r2SCAN gives SrEu2(PO4)2 (space group R-3m) a me* of 1.60 m₀.
r²SCAN+rVV10 gives Rb2SbBr5 (space group I4mm) a me* of 0.88 m₀.
r²SCAN+rVV10 predicts that C9H6O4 (space group P21/c) has a me* of 8.20 m₀.
r²SCAN+rVV10 gives C18H11F (space group P21) a me* of 5.00 m₀.
r²SCAN+rVV10 predicts that NpOF3 (space group C2/m) has a me* of 18.00 m₀.
r2SCAN predicts that zircon-type LaVO4 has a me* of 1.30 m₀.
r²SCAN+U+rVV10 predicts that CsGeVCl6 (space group P312) has a me* of 6.70 m₀.
r2SCAN gives KZn2(HPO4)(PO4) (space group P-1) a me* of 0.54 m₀.
r2SCAN predicts that Cu2O(SeO3)-II has a me* of 5.10 m₀.
r2SCAN predicts that ZnV2O6 (zinc vanadium oxide) (space group C2/c) has a me* of 3.20 m₀.
r2SCAN gives CsInSn2F8 (cesium indium tin fluoride) (space group P-1) a me* of 0.81 m₀.
r²SCAN+U gives Cu2CoF6 (copper cobalt fluoride) (space group Cc) a me* of 6.00 m₀.